We ran RPBE on SiH4 adsorbed on bare θ-TaN(0001), ending in Ta (coverage 1.12 per nm², intact) (remark: the surface is metastable, as it has a lower form; at best metastable, as a reacted form is lower in r2SCAN+rVV10) and found that its shortest Si(adsorbate)-Ta(surface) bond length is 2.58 Å.